With r2SCAN with semicore states, we obtain for an O atom (bonded to 3 Ga at 1.82 to 1.87 Å) in amorphous mixed oxide of indium, gallium and zinc in the atomic proportions 1:1:4 (quenched sample no. 2, free of defects) (remark: such values missed their lab check; a learned potential made the glass) a ¹⁷O quadrupolar coupling constant C_Q of 5.40 MHz.

Calculations on an O atom (bonded to 2 In and 1 Zn; 3.92 Å from the defect) at interstitial H (charge -1; as H on metal; nearest metals Zn at 1.6 Å, In at 2.0 Å, Zn at 2.8 Å, Zn at 3.5 Å and Zn at 3.6 Å) in amorphous mixed oxide of indium, gallium and zinc in the atomic proportions 2:1:2 with LAK on r2SCAN geometries (remark: such values missed their lab check; a learned potential made the glass; usually not the lowest form at this charge) yield a ¹⁷O quadrupolar coupling constant C_Q of 4.94 MHz.

Calculations on an O atom (bonded to 4 In at 2.06 to 2.27 Å) in amorphous In-Ga-Zn oxide (In:Ga:Zn = 4:1:1) (defect-free, quenched sample 2) with DFT (r2SCAN) (remark: such values missed their lab check; a learned potential made the glass) yield a ¹⁷O quadrupolar coupling constant C_Q of -1.90 MHz and a quadrupolar asymmetry of 0.36.

Calculations on an O atom (bonded to 2 In and 2 Ga; 3.98 Å from the defect) at interstitial H (charge -1; as H on metal; nearest metals Ga at 1.8 Å, In at 1.9 Å, In at 2.7 Å, Ga at 2.9 Å and Ga at 3.4 Å) in amorphous ternary oxide containing indium and gallium in a mole ratio of 1 to 2 with LAK on r2SCAN geometries (remark: such values missed their lab check; a learned potential made the glass; usually not the lowest form at this charge) yield a ¹⁷O quadrupolar coupling constant C_Q of 1.68 MHz.

With r2SCAN with semicore states, we obtain for an O atom (bonded to 3 Ga at 1.80 to 1.88 Å) in Ga2O3 (amorphous) (quenched sample no. 1, free of defects) (remark: such values missed their lab check; a learned potential made the glass) a ¹⁷O quadrupolar coupling constant C_Q of 5.40 MHz.

Calculations on an O atom (bonded to 3 Ga; to 3 Ga and 1 Zn without the defect; 2.54 Å from the defect) at an O vacancy holding one H (charge -1; as H on metal; the missing O was bonded to 2 Ga and 1 Zn; nearest metals Ga at 1.6 Å, Ga at 1.7 Å, Zn at 2.1 Å, Zn at 2.6 Å and Zn at 3.5 Å) in amorphous Ga-Zn oxide (Ga:Zn = 1:2) with HSE06 on r2SCAN geometries (remark: such values missed their lab check; a learned potential made the glass; metals trap two of the electrons, and in HSE06 such forms are almost never as stable as charge +1) yield a ¹⁷O quadrupolar coupling constant C_Q of 5.39 MHz.

Calculations on an O atom (bonded to 1 In and 2 Ga at 1.82 to 2.15 Å) in amorphous ternary oxide containing indium and gallium in a mole ratio of 1 to 1 (quenched sample no. 4, free of defects) with DFT (r2SCAN) (remark: such values missed their lab check; a learned potential made the glass) yield a ¹⁷O quadrupolar coupling constant C_Q of 5.35 MHz and a quadrupolar asymmetry of 0.40.

Calculations on an O atom (bonded to 3 In; 3.72 Å from the defect) at interstitial H (charge -1; as a hydroxyl; nearest metals Zn at 2.4 Å, In at 2.5 Å, In at 2.5 Å, In at 2.6 Å and In at 2.9 Å) in amorphous mixed oxide of indium, gallium and zinc in the atomic proportions 2:3:1 with LAK on r2SCAN geometries (remark: such values missed their lab check; a learned potential made the glass; metals trap two of the electrons, and in HSE06 such forms are almost never as stable as charge +1; includes a lasting rearrangement of the glass) yield a ¹⁷O quadrupolar coupling constant C_Q of 5.91 MHz.

With LAK on r2SCAN geometries, we obtain for an O atom (bonded to 1 Ga and 2 Zn; 3.98 Å from the defect) at interstitial H (charge -1; as a hydroxyl; nearest metals In at 2.5 Å, In at 2.7 Å, Zn at 2.7 Å, In at 2.8 Å and Ga at 3.0 Å) in amorphous mixed oxide of indium, gallium and zinc in the atomic proportions 2:1:1 (remark: such values missed their lab check; a learned potential made the glass; metals trap two of the electrons, and in HSE06 such forms are almost never as stable as charge +1; includes a lasting rearrangement of the glass) a ¹⁷O quadrupolar coupling constant C_Q of 5.29 MHz.

Calculations on an O atom (bonded to 1 In and 2 Ga; 3.72 Å from the defect) at an O vacancy (charge +2; the missing O was bonded to 1 In, 1 Ga and 1 Zn; nearest metals Zn at 2.3 Å, In at 3.3 Å, Ga at 3.3 Å and In at 3.6 Å) in low-density amorphous InGaZnO4 (4.75 g/cm³) with HSE06 on r2SCAN geometries (remark: such values missed their lab check; a learned potential made the glass) yield a ¹⁷O quadrupolar coupling constant C_Q of 5.64 MHz.

With LAK on r2SCAN geometries, we obtain for an O atom (bonded to 4 Zn; 2.96 Å from the defect) at interstitial H (charge -1; as H on metal; nearest metals Zn at 1.7 Å, Zn at 1.8 Å, Zn at 2.5 Å, Zn at 2.6 Å and Zn at 3.0 Å) in amorphous ternary oxide containing indium and zinc in a mole ratio of 1 to 3 (remark: such values missed their lab check; a learned potential made the glass; usually not the lowest form at this charge; includes a lasting rearrangement of the glass) a ¹⁷O quadrupolar coupling constant C_Q of -3.58 MHz.

Calculations on an O atom (bonded to 3 In and 1 Zn; 3.80 Å from the defect) at interstitial H (charge +1; as a hydroxyl; nearest metals In at 2.5 Å, In at 2.7 Å, In at 2.8 Å, In at 2.8 Å and In at 2.9 Å) in amorphous ternary oxide containing indium and zinc in a mole ratio of 5 to 1 with LAK on r2SCAN geometries (remark: such values missed their lab check; a learned potential made the glass) yield a ¹⁷O quadrupolar coupling constant C_Q of -2.84 MHz.

Calculations on an O atom (bonded to 3 In at 2.05 to 2.12 Å) in amorphous In-Ga oxide (In:Ga = 2:1) (defect-free, quenched sample 2) with HSE06 on r2SCAN geometries (remark: such values missed their lab check; a learned potential made the glass) yield a ¹⁷O quadrupolar coupling constant C_Q of 5.51 MHz.

With r2SCAN with semicore states, we obtain for an O atom (bonded to 4 In at 2.17 to 2.23 Å) in amorphous In-Zn oxide (In:Zn = 2:1) (defect-free, quenched sample 1) (remark: such values missed their lab check; a learned potential made the glass) a ¹⁷O quadrupolar coupling constant C_Q of -1.90 MHz.

With DFT (r2SCAN), we obtain for an O atom (bonded to 2 Ga and 1 Zn; 1.76 Å from the defect) at interstitial H (charge -1; as a hydroxyl; nearest metals Zn at 2.5 Å, Zn at 2.5 Å, Zn at 2.6 Å, Zn at 2.8 Å and Zn at 3.0 Å) in amorphous mixed oxide of indium, gallium and zinc in the atomic proportions 1:3:6 (remark: such values missed their lab check; a learned potential made the glass; it may ionize in a larger cell; metals trap two of the electrons, and in HSE06 such forms are almost never as stable as charge +1) a ¹⁷O quadrupolar coupling constant C_Q of 3.51 MHz and a quadrupolar asymmetry of 0.24.

With LAK on r2SCAN geometries, we obtain for an O atom (neighbours Zn at 2.04 Å (which has 4 O), In at 2.07 Å (6 O), In at 2.24 Å (5 O), In at 2.29 Å (5 O); 2.71 Å from the defect) at an O vacancy (charge 0; the missing O was bonded to 3 In; nearest metals In at 1.3 Å, In at 1.9 Å, In at 2.6 Å, In at 3.6 Å and Zn at 3.8 Å) in amorphous mixed oxide of indium, gallium and zinc in the atomic proportions 3:1:2 (remark: such values missed their lab check; a learned potential made the glass) a ¹⁷O quadrupolar coupling constant C_Q of -2.44 MHz and a quadrupolar asymmetry of 0.60.